First-principles data

- tetragonal Nb5Si3 (pentaniobium trisilicide) (space group I4/mcm, tetragonal): r2SCAN rms displacement along one axis at 298 K (Nb) 0.057 Å, rms displacement along one axis at 298 K (Si) 0.067 Å
- MnP-type PtGe (space group Pnma): r2SCAN phonon energy below which half of the resistivity at 77 K lies 9.1 meV
- tetragonal Ag1 Al5 Te8 (space group P-42m, tetragonal): r²SCAN+rVV10 rms displacement at 298 K (Ag, c) 0.159 Å, rms displacement at 298 K (Ag, perpendicular to c) 0.164 Å, rms displacement at 298 K (Al, c) 0.119 Å, rms displacement at 298 K (Al, perpendicular to c) 0.113 Å, rms displacement at 298 K (Te, c) 0.114 Å, rms displacement at 298 K (Te, perpendicular to c) 0.116 Å
- Li4OsH6 (space group R-3c): r2SCAN mean phonon frequency (Li) 314 cm-1, mean phonon frequency (Os) 129 cm-1, mean phonon frequency (H) 1065 cm-1
- tetragonal O2 S1 Sc1 Y1 (space group P4mm, tetragonal): r2SCAN (remark: signs depend on the cell's orientation) electrons' part of the Pockels coefficient (r33) -3.44 pm/V, electrons' part of the Pockels coefficient (r51) 1.22 pm/V, electrons' part of the Pockels coefficient (r13) 1.20 pm/V
- BaMg2FeH8 (space group P-3m1), holes: HSE06 + spin-orbit coupling (remark: The holes are so heavy that they may hop rather than move in bands, which the calculation assumes) Seebeck coefficient at 600 K (doping 1e+18 per cm³) 860 μV/K, Seebeck coefficient at 600 K (doping 1e+19 per cm³) 661 μV/K, Seebeck coefficient at 600 K (doping 1e+20 per cm³) 463 μV/K, Seebeck coefficient at 600 K (doping 1e+21 per cm³) 265 μV/K
- rhombohedral ordered Ba0.5Sr0.5Se0.5S0.5 (space group R3m, rhombohedral): r²SCAN and r²SCAN+rVV10 (remark: signs depend on the cell's orientation) electrons' part of the Pockels coefficient (r51) 0.04 pm/V, electrons' part of the Pockels coefficient (r13) 0.04 pm/V, electrons' part of the Pockels coefficient (r22) -0.08 pm/V, electrons' part of the Pockels coefficient (r33) -0.19 pm/V
- orthorhombic Au1 Ba1 La1 O3 (space group Cmcm, orthorhombic), electron transport: HSE06 + spin-orbit coupling Seebeck coefficient at 300 K (doping 1e+18 per cm³) -580 μV/K, Seebeck coefficient at 300 K (doping 1e+19 per cm³) -381 μV/K, Seebeck coefficient at 300 K (doping 1e+20 per cm³) -184 μV/K, Seebeck coefficient at 300 K (doping 1e+21 per cm³) -31 μV/K